Calculations on the transition state for the gas-phase ligand-exchange reaction WBr5 + BCl3 → WBr4Cl + BBrCl2 (doublet path, step 1 of 2) with ωB97X-D3(BJ) yield a length of the W–Br bond that is cleaved in the reaction of 2.51 angstrom, a MBO(W–Br) for the bond broken during the reaction of 0.88, a length of the B–Cl bond that is cleaved in the reaction of 1.83 angstrom, a MBO(B–Cl) for the bond broken during the reaction of 1.03, a W-Cl internuclear distance for the bond formed in going from reactants to products of 2.67 angstrom and a bond order (Mayer) of the W–Cl bond formed on going from reactants to products of 0.36. With ωB97X-D3(BJ), we obtain for the post-reactive complex for WBr5 + AlI3 → WBr4I + AlBrI2 (ligand exchange, gas phase) (doublet) a length of the W–Br bond that is cleaved in the reaction of 2.69 angstrom, a MBO(W–Br) for the bond broken during the reaction of 0.54, a length of the Al–I bond that is cleaved in the reaction of 5.58 angstrom, a MBO(Al–I) for the bond broken during the reaction of 0.00, a W-I internuclear distance for the bond formed in going from reactants to products of 2.56 angstrom and a bond order (Mayer) of the W–I bond formed on going from reactants to products of 1.36.